Computed values

* Sn2GeSiO8 in No. 3, indium replacing germanium (In_Ge), 1/4 substitution: MACE-MPA-0 (machine-learned potential) substitution energy 1.56 eV
* AlScYN3 in No. 156, carbon replacing nitrogen (C_N) (next to 3 Al and 3 Sc), 1/12 substitution: vdW-DF-cx (remark: doubtful: it includes the strain energy of another functional's geometry) substitution energy 4.22 eV
* Sc2YN3 in No. 12, gallium replacing scandium (Ga_Sc), 1/10 substitution: PET-MAD-S 1.6 (machine-learned potential) substitution energy 4.44 eV
* FeOCl in No. 13, tin replacing iron (Sn_Fe), 1/12 substitution: rev-vdW-DF2 substitution energy -0.78 eV